Simulation summary

formula, system, theory, remark, result
CHNH2* → CNH2* + H* on Co/Si-terminated CoSi2(110), -, RPBE//rev-vdW-DF2, -, activation energy from the adsorbed reactant 0.92 eV
*CHC(O)CHC(O)O → *CC(O)CHC(O)O + *H over Rh(100), -, optB88-vdW//rev-vdW-DF2, the same calculation in rev-vdW-DF2 missed its lab check, activation energy from the adsorbed reactant 0.74 eV
reaction Ir(C2H4)2(Cp)* → Ir(C2H4)(Cp)* + C2H4* on Ir(211) precovered with 1.6 (Cp) per nm², A = 1.82 nm², rev-vdW-DF2, "this method missed its lab check on clean surfaces' barriers; an adsorbate's ring lies on the surface, and has nearly left its metal", activation energy from the adsorbed reactant 0.43 eV
splitting of RuCl(CO)3* into RuCl(CO)2* + CO* on the mixed aluminum/ruthenium-terminated RuAl(110) surface, -, optB88-vdW//rev-vdW-DF2, the same calculation in rev-vdW-DF2 missed its lab check, activation energy from the adsorbed reactant 0.05 eV
the reaction CH3N(CH2)CH2* → CH3N(CH)CH2* + H* on Al-terminated Ni2Al3(10-11), -, r2SCAN+rVV10//rev-vdW-DF2, the same calculation in rev-vdW-DF2 missed its lab check, activation energy from the adsorbed reactant 1.35 eV
reaction Al(acac)(CH3)* → Al(acac)* + CH3* on Ru(10-11), acac: acetylacetonate, RPBE//rev-vdW-DF2, -, activation energy from the adsorbed reactant 0.88 eV
the reaction CH3OH* → CH3* + OH* on Mo(110) precovered with 3.6 PF3 per nm², 1.12 nm² cell, optB88-vdW//rev-vdW-DF2, the same calculation in rev-vdW-DF2 missed its lab check on clean surfaces' barriers, "activation energy from the adsorbed reactant 1.10 eV; activation barrier for the back reaction starting from separately adsorbed products 2.88 eV; transition-state energy relative to that on the clean surface, both referenced to the gas phase -0.32 eV"
CH2CH(CH2)N* → CH2CHCH2* + N* on the Al-terminated NiAl(100) surface, -, rev-vdW-DF2, this method missed its lab check, activation energy from the adsorbed reactant 1.10 eV
"step MoO(OH)Cl2* → MoOCl2* + OH* on the tetragonal polymorph of MoSi2, (110) facet, Mo/Si-terminated", -, rev-vdW-DF2, this method missed its lab check, activation energy from the adsorbed reactant 0.70 eV
reaction HfCpCl3* → HfCpCl2* + Cl* on Hf/N-terminated HfN(100), -, r2SCAN+rVV10//rev-vdW-DF2, the same calculation in rev-vdW-DF2 missed its lab check, "activation energy from the adsorbed reactant 0.32 eV; apparent activation barrier, referenced to the gas-phase reactant -3.74 eV"
adsorbed SiH2I2 → adsorbed SiHI2 + adsorbed H on Ni/Si-terminated NiSi(111) bearing 1.9 acac ligands per nm², "1.54 nm² cell, acac: acetylacetonate", optB88-vdW//rev-vdW-DF2, the same calculation in rev-vdW-DF2 missed its lab check on clean surfaces' barriers; a lower path may have been missed; the saddle is mainly another motion than the bond's breaking, "activation energy from the adsorbed reactant 0.21 eV; activation barrier for the back reaction starting from separately adsorbed products 1.25 eV; apparent activation barrier, referenced to the gas-phase reactant -0.60 eV"
the reaction MoNBr2* → MoBr2* + N* on Mo/N-terminated β-Mo2N(001), -, RPBE//rev-vdW-DF2, "a lower path, on which other bonds change too, may exist; a much lower path may exist", activation energy from the adsorbed reactant 1.57 eV